First-principles data

formula  symmetry  expt.  theory  result
Sc6P3TeSe2  C2/m  -  r²SCAN  crystallographic density Dx 4.397 g cm⁻³; average nearest-neighbor distance 2.648 Å; lattice parameter along the a axis 6.640 Å; lattice parameter b 11.49 Å; unit cell dimension c 6.786 Å; conventional unit-cell parameter β 109.1 °
monoclinic Ge₂Mg₃O₆Zn  Pm, no. 6  -  rVV10  crystallographic density Dx 4.208 g cm⁻³; average nearest-neighbor distance 2.004 Å; lattice parameter along the a axis 3.752 Å; lattice parameter b 4.217 Å; unit cell dimension c 9.464 Å; conventional unit-cell parameter β 90.33 °
rock-salt GeSe  Fm-3m  a = 5.73 Å (high-temperature cubic B1); GeSe (orthorhombic, Pnma): density = 5.52 g/cm³  r²SCAN  crystallographic density Dx 5.676 g cm⁻³; average nearest-neighbor distance 2.810 Å; lattice parameter along the a axis 5.619 Å; average Se-site bond length (6 nearest neighbors) 2.810 Å
ScGaY2N4  Cmmm  -  r²SCAN  crystallographic density Dx 5.607 g cm⁻³; average nearest-neighbor distance 2.226 Å; lattice parameter along the a axis 6.535 Å; lattice parameter b 9.635 Å; unit cell dimension c 3.279 Å; average Y-site bond length (6 nearest neighbors) 2.355 Å
tetragonal Ca₄CdTe₅  I4/mmm, no. 139  -  r²SCAN  crystallographic density Dx 4.774 g cm⁻³; average nearest-neighbor distance 3.125 Å; lattice parameter along the a axis 4.475 Å; unit cell dimension c 31.63 Å; average Cd-site bond length (6 nearest neighbors) 3.135 Å
trigonal Mn₂Ni₉Pt  P3̄m1, no. 164  -  r²SCAN  crystallographic density Dx 10.05 g cm⁻³; average nearest-neighbor distance 2.513 Å; lattice parameter along the a axis 5.061 Å; unit cell dimension c 6.206 Å; mean bond length at the Mn site for 12-fold coordination 2.529 Å; mean bond length at the Pt site for 12-fold coordination 2.537 Å
orthorhombic Hf₃O₈Ti  Immm, no. 71  -  r²SCAN  crystallographic density Dx 8.191 g cm⁻³; average nearest-neighbor distance 2.015 Å; lattice parameter along the a axis 6.314 Å; lattice parameter b 6.756 Å; unit cell dimension c 6.761 Å; average Ti-site bond length (6 nearest neighbors) 1.988 Å
orthorhombic Hf₃ScTi₂  Amm2, no. 38  -  r²SCAN  crystallographic density Dx 8.968 g cm⁻³; average nearest-neighbor distance 3.029 Å; lattice parameter along the a axis 4.892 Å; lattice parameter b 9.419 Å; unit cell dimension c 5.434 Å; mean bond length at the Ti site for 12-fold coordination 3.084 Å
LaYTa2O8  C2  -  HSE06  crystallographic density Dx 7.649 g cm⁻³; average nearest-neighbor distance 1.969 Å; lattice parameter along the a axis 7.092 Å; lattice parameter b 11.21 Å; unit cell dimension c 5.098 Å; conventional unit-cell parameter β 129.7 °
trigonal GeMg₂O₄  P3̄m1, no. 164  GeMg2O4 (orthorhombic, Pnma): density = 4.02 g/cm³  r²SCAN  crystallographic density Dx 4.001 g cm⁻³; average nearest-neighbor distance 1.848 Å; lattice parameter along the a axis 5.994 Å; unit cell dimension c 4.941 Å; mean bond length at the Ge site for 4-fold coordination 1.767 Å
orthorhombic Al₅P₃Se₃  Pmm2, no. 25  -  r²SCAN  crystallographic density Dx 3.112 g cm⁻³; average nearest-neighbor distance 2.364 Å; lattice parameter along the a axis 3.867 Å; lattice parameter b 11.60 Å; unit cell dimension c 5.529 Å; average P-site bond length (4 nearest neighbors) 2.376 Å
rhombohedral CSc₃  R3̄m, no. 166  -  PBEsol  crystallographic density Dx 3.196 g cm⁻³; average nearest-neighbor distance 2.507 Å; lattice parameter along the a axis 3.275 Å; unit cell dimension c 24.64 Å; average distance from the Sc site to the atoms in its nearest-neighbour shell 2.992 Å